With PBEsol, we obtain for TlKPb2I6 (P4/mmm) a wavenumber of the lowest-lying optical phonon at the Brillouin zone centre (negative if imaginary) of -50.27 cm⁻¹.
Calculations on ordered LiTa0.5Nb0.5O3 (R-3) with SevenNet-l3i5 (machine-learned potential) (remark: without LO-TO splitting) yield a highest-frequency Γ mode without LO–TO splitting of 863 cm⁻¹.
With PBEsol, we obtain for AgAu3O2 (R-3m) (+0.75% (0001) biaxial strain) a wavenumber of the lowest-lying optical phonon at the Brillouin zone centre (negative if imaginary) of 58.08 cm⁻¹.
With PBEsol, we obtain for Al3As2In3PSb3 (Cm) (at 2 GPa) (remark: doubtful: the gap is so narrow that the bands may be crossed or inverted) a calculated band gap of 0.08 eV.
Calculations on PtSeTe (P-3m1) (ordering with P-3m1 symmetry, 25% of pairs unlike) with r2SCAN+rVV10 (remark: doubtful: it includes the strain energy of another functional's geometry) yield an energy relative to the P-3m1 ordering with 50% unlike pairs of 7.663 meV per atom.
Calculations on CdHgS3Zn (Imm2) with PET-OMAD-S (machine-learned potential) yield a ΔH_f of -0.53 eV per atom.
Calculations on PbSe2Sn3Te2 (I4/mmm) (+3% biaxial (001) strain at constant perpendicular cell length) with optB88-vdW yield a strain energy E_s of 20.07 meV per atom and an average in-plane stress (tensile positive) of 3.074 GPa.
Calculations on Ru2SnSeS2 (Pc) (+3% uniaxial strain along [010]) with PBE yield a calculated band gap of 0.00 eV.